Calculated properties

An O atom (bonded to 4 In at 2.16 to 2.29 Å) in amorphous In-Zn oxide (In:Zn = 5:1) (defect-free, quenched sample 4) was studied in LAK on r²SCAN geometries (remark: such values missed their lab check; a learned potential made the glass), where its C_Q(¹⁷O) equals 2.23 MHz.
polar orthorhombic (Pca21) ZrO2 with Y on 3.12% of the cation sites, Gd on 3.12% of the cation sites and compensating vacancies on 1.56% of the O sites (stress-free, one quasi-random Zr30YGdO63 cell, uniform polarization reversal with oxygen crossing the cation planes, through Pbcm) was studied in DFT (PBEsol) (remark: the same calculation in r2SCAN+rVV10 missed its lab check; real films switch at far lower fields), where its Ec,int from the path's maximum slope, forward direction equals 15.5 MV/cm and its intrinsic coercive field for backward switching, from the steepest slope of the energy path equals 14.7 MV/cm.
One impact of a neutral 75 eV Ar atom on fluorinated monoclinic HfO2(-111), with 18.3 F per nm² (incident along the normal, aimed at a point 0.1 Å from the highest atom, which is F, on a line that passes 0.08 Å from F 1.8 Å above the top and 0.69 Å from Hf at the top, slab at 0 K, depths below the host's highest atom, negative above it) was studied in r²SCAN molecular dynamics (remark: one trajectory, not a mean), where its lattice kinetic energy of the slab at time 56.8 fs equals 26.91 eV, its lattice kinetic energy of the slab at time 98.3 fs equals 16.15 eV, its lattice kinetic energy of the slab at time 139.5 fs equals 14.57 eV, its lattice kinetic energy of the slab at time 181.9 fs equals 14.69 eV, its lattice kinetic energy of the slab at time 224.3 fs equals 12.66 eV and its lattice kinetic energy of the slab at time 474.4 fs equals 10.08 eV.
Mn interstitial in a-Al2O3 (mean over cells' lowest sites) was studied in r²SCAN+rVV10 on r²SCAN geometries (remark: not checked against measurements; a learned potential made the glass; charge or spin leaves the guest in some cells), where its E(2+/+) - E_VBM equals 3.50 eV.